{"formula": "trigonal Pt2Al3", "sg": "P-3m1", "case": "freestanding 2.99-nm-thick (10-10)-oriented thin film, 25 atomic layers, both faces Al-terminated, 300 K, current along [1-210]", "xc": "PBEsol + non-self-consistent spin-orbit coupling on rescaled r²SCAN geometries", "remark": "not checked against measurements", "Sharvin conductance per width GSh/W at a Fermi-level offset of -0.2 eV [G₀/nm]": 18.2, "Sharvin conductance per width GSh/W at a Fermi-level offset of -0.1 eV [G₀/nm]": 16.7, "Sharvin conductance per width GSh/W at a Fermi-level offset of +0.1 eV [G₀/nm]": 15.5, "Sharvin conductance per width GSh/W at a Fermi-level offset of +0.2 eV [G₀/nm]": 14.6}
{"formula": "single Sc atom on free-standing graphene with a six-atom vacancy (one ring removed) whose 6 edge atoms are each terminated by one F", "xc": "r²SCAN+rVV10", "remark": "this method missed its lab check; a lower state that displaces an atom of the sheet isn't counted", "E_bind at the most favourable binding site, free-atom reference, positive when bound [eV]": 2.23, "most favourable site energy per Sc atom relative to bulk Sc [eV]": 1.97, "energy at the most stable site relative to an adatom on the pristine sheet [eV]": -0.67}
{"formula": "hydroxylated α-Al2O3(0001) slab bearing 15.3 bridging OH per square nanometer of surface", "case": "band of the bend of OH bonded to two Al and Zn (the 3rd highest in wavenumber of 3 such; 2 modes per cell) at the reacting site after the step O-SiMe3* + ZnEt2 → O-ZnEt* + SiMe3Et (earlier: SiMe3(NMe2) binds at O-H and loses NMe2 as HNMe2), 1.4 nm² cell", "xc": "PBEsol", "remark": "not checked against measurements; another conformer than in r2SCAN+rVV10; the product may have lower forms", "infrared intensity per cell for polarization perpendicular to the surface [km/mol]": 56}
{"formula": "w-Ga0.67Sc0.33N(0001) capacitor (Ir(111) electrodes, shorted, V = 0)", "case": "8 cation planes thick, ordered alloy with zigzag chains of the rarer cation, fcc Ir strained to fit the film, abrupt single-domain model", "xc": "LDA on r²SCAN+rVV10 geometries", "remark": "not checked against measurements", "out-of-plane electric field in the film (negative when opposite to the polarization) [MV/cm]": 2.5}
{"formula": "bare Ta(110)", "case": "ordered monolayer of the phosphonic acid C11H25O4P (R-PO(OH)2 → RPO3H* + ½ H2, R = 11-hydroxyundecyl), 4.35 molecules per nm², 1 per cell", "xc": "rev-vdW-DF2", "number of gauche defects in the tails [per cell]": 0, "mean count of surface attachment bonds [per molecule]": 2, "mean molecule–substrate oxygen–tantalum bond distance [Å]": 2.13}
{"formula": "aqueous-phase silicon–oxygen bond cleavage by F⁻ in hydrogen silsesquioxane modeled as the SiH2(OSiH3)–OSiH3 cluster", "case": "3 further explicit waters, etchant at 1 mol/L, associative path", "xc": "ωB97M-V/SMD//B3LYP-D4", "remark": "this method missed its lab check; rough, as its top isn't a saddle", "gas-phase electronic contribution to ΔG‡ at 25 °C [kJ mol⁻¹]": -54.9, "implicit solvation contribution to the free energy barrier at 25 °C [kJ mol⁻¹]": 55.3, "zero-point vibrational energy (ZPVE) contribution to the Gibbs energy of activation at 25 °C [kJ mol⁻¹]": 8.0, "thermal enthalpy part of the Gibbs energy barrier at 25 °C [kJ mol⁻¹]": -3.6, "-TΔS term in the Gibbs free energy barrier at 25 °C [kJ mol⁻¹]": 63.3}
{"formula": "InSb (space group F-43m) doped with 9.0×10²⁰ cm⁻³ Te occupying 6.25% of the Sb sublattice", "case": "periodic array of neutral dopants, at the undoped r2SCAN+rVV10 lattice, no spin-orbit coupling", "xc": "TASK on r²SCAN geometries", "remark": "not checked against measurements", "band velocity at EF normalised to the undoped value after correction for band folding by the dopant array": 0.97, "retained spectral weight (unfolded band, Fermi surface) [%]": 95, "Te-projected weight of the band at EF [%]": 4.4, "contribution of the replaced host atom to the band at the Fermi surface before doping [%]": 3.3}
{"formula": "clean Rh(111)", "case": "C atom (bonded to 2 C, and to 2 Rh of the surface) of intact adsorbed dicobalt hexacarbonyl tert-butylacetylene, coverage 1.01 per nm²", "xc": "PBEsol ΔSCF on r²SCAN+rVV10 geometries", "remark": "not checked against measurements; partly dissociated, with a bond stretched by over 18%; at best metastable, as a reacted form is lower", "core-level C 1s binding-energy shift (relative to C bonded to 2 C and 2 Co in gaseous CCTBA, after adding the adsorbate-free surface's work function) [eV]": -1.39}